Computed values

compound	system	method	remark	ground-state N partial charge from intrinsic atomic orbitals [e]
Al<sub>2</sub>O<sub>3</sub>/GaN(0001) stack	N atom (bonded to 3 Ga at 1.84 Å; 2.1 Å from the defect's centre; 6.1 Å into the GaN from the interface at the N face (000-1) of GaN) at a Ga vacancy (charge -3; 6.1 Å into the GaN from the interface at the Ga face (0001) of GaN) in a stack	HSE06	one small model of the interface; the glass has partly ordered	-0.92
Si3N4 on the polar faces of Al0.25Ga0.75N	N atom (bonded to 4 Si at 1.69 to 1.85 Å; 4.3 Å from the defect's centre; 3.4 Å into the amorphous Si3N4 from the interface at the N face (000-1) of Al0.25Ga0.75N) at an N vacancy (charge +3; 0.8 Å into the Al0.25Ga0.75N from the interface at the N face (000-1) of Al0.25Ga0.75N) in a stack	HSE06	one small model of the interface	-1.10
SiO<sub>2</sub> on InGaZnO<sub>4</sub> (both amorphous, model 2)	added N atom (bonded to 2 Si at 1.67 to 1.69 Å and 1 In at 2.13 Å; 1.7 Å into the amorphous SiO2 from the interface) at an O vacancy with added N (charge -1; 1.7 Å into the amorphous SiO2 from the interface) in a stack	HSE06	one small model of the interface	-1.16
Si<sub>3</sub>N<sub>4</sub>/GaN stack with interfaces on the polar GaN faces	N atom (bonded to 2 Si at 1.73 to 1.75 Å and 1 Ga at 1.94 Å; 0.0 Å from the defect's centre; 1.2 Å into the amorphous Si3N4 from the interface at the Ga face (0001) of GaN) at an N dangling bond (backed by two Si and one Ga) (charge -1; 1.2 Å into the amorphous Si3N4 from the interface at the Ga face (0001) of GaN) in a stack	HSE06	one small model of the interface	-1.05
amorphous Al2O3 on amorphous In3GaZn2O8	added N atom (bonded to 1 O at 1.47 Å and 3 In at 2.17 to 2.19 Å; 7.0 Å into the amorphous In3GaZn2O8 from the interface) at an O vacancy with added N (charge +1; 7.0 Å into the amorphous In3GaZn2O8 from the interface) in a stack	HSE06	one small model of the interface; includes a wider rearrangement of the stack	-0.56
Al<sub>2</sub>O<sub>3</sub>/Al<sub>0.25</sub>Ga<sub>0.75</sub>N(0001) stack	N atom (bonded to 2 Ga at 1.87 to 1.98 Å and 2 Al at 1.92 to 1.94 Å; 3.3 Å from the defect's centre; 4.1 Å into the Al0.25Ga0.75N from the interface at the Ga face (0001) of Al0.25Ga0.75N) at an N vacancy (charge +3; 4.0 Å into the Al0.25Ga0.75N from the interface at the Ga face (0001) of Al0.25Ga0.75N) in a stack	HSE06	one small model of the interface; the glass has partly ordered	-0.94
Al<sub>2</sub>SiO<sub>5</sub>/GaN(0001) stack	N atom (bonded to 1 Ge at 1.81 Å and 3 Ga at 1.98 to 2.13 Å; bonded to the added Ge; 1.5 Å into the GaN from the interface at the Ga face (0001) of GaN) at a Ga dangling bond (backed by three N) with Ge in place of the Ga (charge +2; 1.3 Å into the GaN from the interface at the Ga face (0001) of GaN) in a stack	HSE06	one small model of the interface	-0.84
SiO<sub>2</sub>/GaN stack with interfaces on the polar GaN faces	N atom (bonded to 4 Ga at 1.93 to 1.95 Å; 3.1 Å from the defect's centre; 1.4 Å into the GaN from the interface at the Ga face (0001) of GaN) at an N vacancy (charge +1; 3.9 Å into the GaN from the interface at the Ga face (0001) of GaN) in a stack	HSE06	one small model of the interface	-0.86